DFT results

According to rev-vdW-DF2, trigonal ZnAt$_2$ in P$\bar{3}$m1 has a highest phonon frequency at q = 0 for the cell used in the calculation of 108.7 cm^-1. According to TM, tetragonal YTiSe in P4/nmm has a density of electronic states g(E) within roughly 0.2 eV on either side of the Fermi level of 0.622 states/eV per atom, a degree of spin polarisation around E$_F$ of -60.32 % and a maximum site-projected spin moment of 0.510 μB. At the MACE-MPA-0 (machine-learned potential) level, cubic Ta$_2$MoAu in Fm$\bar{3}$m (remark: without LO-TO splitting) shows a highest phonon wavenumber at q = 0 (without LO–TO splitting) of 180 cm^-1. At the HSE06 level, tetragonal Ti$_4$WCo$_3$ in P4/mmm shows a density of electronic states g(E) within roughly 0.2 eV on either side of the Fermi level of 0.614 states/eV per atom, an elastic tensor component C$_{11}$ of 213.2 GPa, an elastic tensor component C$_{12}$ of 282.1 GPa, an elastic tensor component C$_{13}$ of 104.7 GPa, an elastic tensor component C$_{33}$ of 356.5 GPa and an elastic tensor component C$_{44}$ of 67.71 GPa.